Simulation summary

Calculations on Na5As2H (P4mm, tetragonal) with DFT-r2SCAN yield a calculated E_P at the smallest direct gap of 3.48 eV and a calculated blueshift of the optical absorption onset from the electronic band gap of 0.06 eV. With DFT-PBE, we obtain for NiSbTe (P3m1) a mass per unit volume of 7.40 g/cm^3, an energy above the convex hull of competing phases of 38 meV/atom, a cohesive energy E_c of 3.48 eV atom⁻¹ and a density of states at the Fermi level of 0.40 per eV per atom. Calculations on InCl3 (indium(III) chloride) (P63/mmc, hexagonal) with rev-vdW-DF2 yield a mass per unit volume of 3.05 g/cm^3 and an energy above the convex hull of competing phases of 147 meV/atom. As measured, InCl3 (C2/m) has a density of 3.46 g/cm³ (298 K). Calculations on Ho2CrO6 (P21/m) (no spin) with DFT-r2SCAN yield an average volume per atom of 13.1 Å³ per atom.